Calculated properties

Task: estimate the r2SCAN+U result for Mg14CrVO16 in Pmmm, no. 47.
Answer: 11 component of the elastic stiffness tensor in Voigt notation 271 GPa, 12 component of the elastic stiffness tensor in Voigt notation 111 GPa, 13 component of the elastic stiffness tensor in Voigt notation 126 GPa, 22 component of the elastic stiffness tensor in Voigt notation 332 GPa, 23 component of the elastic stiffness tensor in Voigt notation 82.0 GPa and 33 component of the elastic stiffness tensor in Voigt notation 267 GPa

Q: What does r2SCAN meta-GGA give for LaZnSbO in R-3m, no. 166?
A: The 11 component of the elastic stiffness tensor in Voigt notation is 124 GPa, the 12 component of the elastic stiffness tensor in Voigt notation is 42.4 GPa, the 13 component of the elastic stiffness tensor in Voigt notation is 42.4 GPa, the 33 component of the elastic stiffness tensor in Voigt notation is 136 GPa, the 44 component of the elastic stiffness tensor in Voigt notation is 6.0 GPa and the 14 component of the elastic stiffness tensor in Voigt notation is 0.6 GPa.